Calculated properties

* β-Si3N4(10-10) with 4.5 NH2 and 4.5 NH per nm², Br atom (no bond to the surface; accepting 3 H bonds from N) of reacted HBr (split into Br (with no bond to the surface) and H (on N)), coverage 0.76 per nm²: PBEsol ΔSCF on r²SCAN+rVV10 geometries (remark: not checked against measurements; other products may be lower) Br 3d5/2 core-electron binding energy shift (ΔCEBE) relative to Br bound to H in an isolated HBr molecule -5.32 eV